DFT results

amorphous In-Ga oxide (In:Ga = 1:2), O atom (bonded to 3 Ga; 3.93 Å from the defect) at an O vacancy holding one H (charge -1; as H on metal; the missing O was bonded to 1 In and 3 Ga; nearest metals Ga at 1.4 Å, Ga at 2.0 Å, Ga at 2.3 Å, In at 3.1 Å and Ga at 3.3 Å) / r²SCAN (remark: not checked against measurements; a learned potential made the glass; metals trap two of the electrons, and in HSE06 such forms are almost never as stable as charge +1; without the cell's charged background, about 0.2 eV higher per unit of positive charge; with the core hole its sign may differ) / initial-state oxygen 1s core-electron binding energy minus its mean value in the film without defects: -0.73 eV / O 1s binding energy shift without final-state effects, relative to the same atom in the absence of the defect: 0.07 eV